Calculated properties

PET-MAD-S 1.6 (machine-learned potential) run on monoclinic Ba2LaYSe4 (P2/m, monoclinic), neutral Vac(Ba) (site 2 of 2), supercell size: 32 atoms, reference: pure elements finished: E_f = 1.66 eV
SevenNet-l3i5 (machine-learned potential) run on monoclinic V4Cr3 (Cm, monoclinic) (remark: without LO-TO splitting) finished: highest Γ-point phonon frequency = 277 cm⁻¹
r²SCAN run on (1 1 0) tetragonal MgLa3Al2 surface (P4/mmm, tetragonal), film thickness 7.9 Å finished: nearest-neighbor distance averaged over all atoms = 3.241 Å, film thickness t from the outermost nuclear positions = 5.953 Å, minimum nearest-neighbour distance = 3.161 Å
r²SCAN run on Ga2AlAs3 (Cc), Te substituting for As (site 3 of 3), 1 in 24 finished: cell parameter a = 12.06 Å, length of lattice vector b = 6.954 Å, length of lattice vector c = 7.759 Å, average distance from the impurity site to the 4 nearest atoms = 2.696 Å, relative variation of the volume per atom = 1.587 %